Simulation summary

When magnesium at the hafnium position (Mg_Hf) in baddeleyite-type hafnium(IV) oxide (charge -1, spin 1/2, about C1 symmetry, nucleus: O with 3 Hf at 2.03 to 2.16 Å, 2.82 Å from the atom with the most spin) is calculated with PBEsol on HSE06 geometries (remark: this charge is never the stable one), the Fermi contact hyperfine coupling a_iso of ¹⁷O is -4.25 MHz, the ¹⁷O axial hyperfine parameter b with A∥ = a + 2b is -9.67 MHz, the nuclear quadrupole coupling constant of ¹⁷O is -1.08 MHz and the local spin population from Voronoi analysis is 0.061 electrons. We ran DD-PBE0 on HSE06 geometries on Cr on Si's site in α-quartz SiO2 (space group P3221) (charge -1, spin 3/2, about C2 symmetry, nucleus: O with 1 Si at 1.57 Å and 1 Cr at 1.85 Å, 1.85 Å from the atom with the most spin, mean of 2 alike) and found that its Fermi contact hyperfine coupling a_iso of ¹⁷O is -8.55 MHz, its ¹⁷O axial hyperfine parameter b with A∥ = a + 2b is -2.01 MHz, its nuclear quadrupole coupling constant of ¹⁷O is -3.06 MHz and its local spin population from Voronoi analysis is 0.051 electrons. We ran HSE on a hydrogen interstitial neighboring chlorine at the oxygen position (Hᵢ–Cl_O) in corundum (aluminum(III) oxide) (charge +1, spin 1/2, about C1 symmetry, nucleus: O with 4 Al at 1.87 to 1.99 Å and 1 H at 2.00 Å, 2.0 Å from the atom with the most spin) (remark: this charge is never the stable one) and found that its Fermi contact hyperfine coupling a_iso of ¹⁷O is -39.4 MHz, its ¹⁷O axial hyperfine parameter b with A∥ = a + 2b is -10.5 MHz, its nuclear quadrupole coupling constant of ¹⁷O is 2.21 MHz, its nuclear quadrupole coupling asymmetry η is 0.49, its local spin population from Voronoi analysis is 0.057 electrons and its local s-channel spin population (PAW-sphere projection) is 0.005 electrons.